1. PtTe(0001) surface [R-3m, No. 166]: r²SCAN hydrogen adsorption energy calculated with the r²SCAN functional 0.68 eV, r²SCAN adsorption energy of OOH 4.337 eV, E_ads(H) − E_ads(OOH) (r²SCAN) -3.66 eV
2. CeFeCo [Imma, No. 74]: r2SCAN, from the Fermi surface average plasma frequency ωp 2.93 eV
3. KErTe2 [R-3m, No. 166]: G0W0 with the Bethe-Salpeter equation (from r2SCAN) (remark: estimated for the indirect exciton, with the direct one at 3.44 eV; 4f levels left out) calculated Eg^opt (G0W0+BSE) 2.37 eV
4. KLaSiO4 [P21/c], no spin: r²SCAN crystal density 4.61 g/cm3, cohesive energy Ec 6.17 eV per atom
5. Y2Cu3Ga5(120) surface [Ibam, No. 72]: r²SCAN work function 4.0 eV
6. Ta12MoO33 [C2, No. 5]: HSE06 magnetic moment 0.0 μB/atom
7. Mo4Ni2N [Fd-3m, No. 227]: r²SCAN cell volume per atom 13 Å3/atom
8. Al2TeSe2 [I4_1md, No. 109]: r2SCAN+rVV10 enthalpy of formation -0.9 eV per atom